{"formula": "Ba3PdAg", "sg": "Cmcm", "xc": "r2SCAN", "average QTAIM atomic volume of Ba [Å³]": 36.6, "average QTAIM atomic volume of Pd [Å³]": 42.8, "average QTAIM atomic volume of Ag [Å³]": 50.1}
{"formula": "C25H35NO4", "sg": "P1", "xc": "r2SCAN+rVV10", "average QTAIM atomic volume of C [Å³]": 8.8, "average QTAIM atomic volume of H [Å³]": 6.8, "average QTAIM atomic volume of O [Å³]": 15.5, "average QTAIM atomic volume of N [Å³]": 11.0}
{"formula": "Y2Ni3PtP4", "sg": "P-4m2", "xc": "r2SCAN", "average QTAIM atomic volume of Y [Å³]": 14.1, "average QTAIM atomic volume of Ni [Å³]": 11.9, "average QTAIM atomic volume of Pt [Å³]": 19.1, "average QTAIM atomic volume of P [Å³]": 16.4}
{"formula": "Tl2SnTe5", "sg": "I4/mcm", "xc": "r2SCAN+rVV10", "average QTAIM atomic volume of Tl [Å³]": 29.9, "average QTAIM atomic volume of Sn [Å³]": 23.4, "average QTAIM atomic volume of Te [Å³]": 36.8}